First-principles data

## Sb2(AsO4)(PO4) (P-1)
r2SCAN meta-GGA results
hole mass in the heaviest direction: 3.88 mₑ
holes' distance to the next band at their edge: 0.02 eV
electrons' least distance to the next band, among the states near their edge: 0.06 eV
holes' least distance to the next band, among the states near their edge: 0.00 eV
distance from the electrons' edge to the other spin's: 0.00 eV
distance from the holes' edge to the other spin's: 0.00 eV

## Zn$_{3}$BeS$_{4}$ (No. 25)
r2SCAN meta-GGA results
hole mass in the heaviest direction: 3.96 mₑ
holes' distance to the next band at their edge: 0.07 eV
electrons' least distance to the next band, among the states near their edge: 0.29 eV
holes' least distance to the next band, among the states near their edge: 0.01 eV

## CsGeI2Br (Pm)
r²SCAN+rVV10 results
hole mass in the heaviest direction: 0.29 mₑ
holes' distance to the next band at their edge: 1.42 eV
electrons' least distance to the next band, among the states near their edge: 0.12 eV
holes' least distance to the next band, among the states near their edge: 1.32 eV
distance from the electrons' edge to the other spin's: 0.00 eV
distance from the holes' edge to the other spin's: 0.00 eV

## MgGa2Si2O8 (Cmce)
r2SCAN meta-GGA results
hole mass in the heaviest direction: 36.51 mₑ
holes' distance to the next band at their edge: 0.06 eV
electrons' least distance to the next band, among the states near their edge: 2.55 eV
holes' least distance to the next band, among the states near their edge: 0.00 eV
distance from the electrons' edge to the other spin's: 0.00 eV
distance from the holes' edge to the other spin's: 0.00 eV

## PbY$_{4}$Ge$_{3}$O$_{14}$ (No. 166)
r2SCAN meta-GGA results
remark: or more
hole mass in the heaviest direction: 50 mₑ

## CaMg$_{2}$Sb$_{2}$ (No. 164)
r²SCAN+rVV10 results
hole mass in the heaviest direction: 0.75 mₑ
holes' distance to the next band at their edge: 0.16 eV
electrons' least distance to the next band, among the states near their edge: 1.10 eV
holes' least distance to the next band, among the states near their edge: 0.09 eV
distance from the electrons' edge to the other spin's: 0.00 eV
distance from the holes' edge to the other spin's: 0.00 eV

## Ag$_{2}$BaGeSe$_{4}$ (No. 23)
r2SCAN meta-GGA results
hole mass in the heaviest direction: 0.606 mₑ
holes' distance to the next band at their edge: 1.64 eV

## K$_{2}$Zr(BO$_{3}$)$_{2}$ (No. 166)
r2SCAN meta-GGA results
hole mass in the heaviest direction: 30.01 mₑ
holes' distance to the next band at their edge: 0.38 eV
electrons' least distance to the next band, among the states near their edge: 0.70 eV
holes' least distance to the next band, among the states near their edge: 0.30 eV

## lead dibromide (PbBr$_{2}$) (No. 58)
r2SCAN meta-GGA results
hole mass in the heaviest direction: 1.38 mₑ
holes' distance to the next band at their edge: 0.88 eV
electrons' least distance to the next band, among the states near their edge: 0.00 eV
holes' least distance to the next band, among the states near their edge: 0.51 eV
mean mass of the heavier carrier in r2SCAN: 1.03 mₑ
ratio of the heavier carrier's mean mass to the lighter one's in r2SCAN: 2.21

## MnGeTe$_{2}$ (No. 6)
r²SCAN+rVV10 results
hole mass in the heaviest direction: 0.25 mₑ
holes' distance to the next band at their edge: 1.20 eV
electrons' least distance to the next band, among the states near their edge: 0.07 eV
holes' least distance to the next band, among the states near their edge: 0.98 eV

## AlCrO$_{3}$ (No. 148)
r²SCAN+rVV10 results
remark: or more
hole mass in the heaviest direction: 50 mₑ

## AgMgInTe$_{3}$ (No. 8)
r²SCAN+rVV10 results
hole mass in the heaviest direction: 32.32 mₑ
holes' distance to the next band at their edge: 1.13 eV
electrons' least distance to the next band, among the states near their edge: 1.66 eV
holes' least distance to the next band, among the states near their edge: 0.27 eV

## thallium(I) orthoborate (Tl$_{3}$BO$_{3}$) (No. 176)
r2SCAN meta-GGA results
hole mass in the heaviest direction: 1.37 mₑ
holes' distance to the next band at their edge: 1.22 eV
electrons' least distance to the next band, among the states near their edge: 0.17 eV
holes' least distance to the next band, among the states near their edge: 0.94 eV

## Na$_{3}$Li$_{2}$ReO$_{6}$ (No. 12)
r2SCAN meta-GGA results
remark: or more
hole mass in the heaviest direction: 50 mₑ

## K$_{2}$Cu$_{2}$SnTe$_{4}$ (No. 42)
r²SCAN+rVV10 results
hole mass in the heaviest direction: 1.97 mₑ
holes' distance to the next band at their edge: 0.57 eV
electrons' least distance to the next band, among the states near their edge: 2.01 eV
holes' least distance to the next band, among the states near their edge: 0.10 eV
complexity factor of the electrons: 0.9

## α-Hg$_{3}$S$_{2}$Cl$_{2}$
r2SCAN meta-GGA results
hole mass in the heaviest direction: 2.605 mₑ
holes' distance to the next band at their edge: 0.06 eV

## α-gallium oxide hydroxide
r2SCAN meta-GGA results
remark: or more
hole mass in the heaviest direction: 50 mₑ

## orthorhombic Li10AuN3 (#47)
r²SCAN+rVV10 results
hole mass in the heaviest direction: 3.04 mₑ
holes' distance to the next band at their edge: 0.14 eV
electrons' least distance to the next band, among the states near their edge: 0.91 eV
holes' least distance to the next band, among the states near their edge: 0.00 eV
mean mass of the heavier carrier: 1.24 mₑ
contrast between the electrons' and the holes' directions: 42.1

## yttrium oxide iodide (YOI) (No. 129)
r2SCAN meta-GGA results
hole mass in the heaviest direction: 2.63 mₑ
holes' distance to the next band at their edge: 0.34 eV
electrons' least distance to the next band, among the states near their edge: 0.00 eV
holes' least distance to the next band, among the states near their edge: 0.00 eV
mean mass of the heavier carrier in r2SCAN: 1.70 mₑ
ratio of the heavier carrier's mean mass to the lighter one's in r2SCAN: 2.41

## HgScGaI$_{6}$ (No. 149)
r²SCAN+rVV10 results
hole mass in the heaviest direction: 1.32 mₑ
holes' distance to the next band at their edge: 0.73 eV
electrons' least distance to the next band, among the states near their edge: 0.84 eV
holes' least distance to the next band, among the states near their edge: 0.53 eV
greatest mass of either carrier in any direction: 1.32 mₑ
greater of the two carriers' density-of-states masses: 2.32 mₑ

## Ac3InO6 (R-3)
r2SCAN meta-GGA results
hole mass in the heaviest direction: 8.61 mₑ
holes' distance to the next band at their edge: 0.13 eV
electrons' least distance to the next band, among the states near their edge: 1.79 eV
holes' least distance to the next band, among the states near their edge: 0.00 eV
distance from the electrons' edge to the other spin's: 0.00 eV
distance from the holes' edge to the other spin's: 0.00 eV

## MgAl2Te2S2 (P-3m1)
r2SCAN meta-GGA results
hole mass in the heaviest direction: 7.04 mₑ
density-of-states mass of the holes: 2.35 mₑ
holes' distance to the next band at their edge: 0.00 eV
holes' least distance to the next band, among the states near their edge: 0.00 eV
complexity factor of the electrons: 10.5

## tin dithiocyanate (Sn(SCN)$_{2}$) (No. 2)
r²SCAN+rVV10 results
hole mass in the heaviest direction: 4.71 mₑ
holes' distance to the next band at their edge: 0.27 eV
electrons' least distance to the next band, among the states near their edge: 0.52 eV
least vertical distance from the holes' band to the next, near its edge: 0.01 eV

## silver metaniobate (AgNbO$_{3}$) (No. 46)
r2SCAN meta-GGA results
hole mass in the heaviest direction: 5.80 mₑ
holes' distance to the next band at their edge: 0.23 eV
electrons' least distance to the next band, among the states near their edge: 0.26 eV
holes' least distance to the next band, among the states near their edge: 0.00 eV
complexity factor of the electrons: 1.0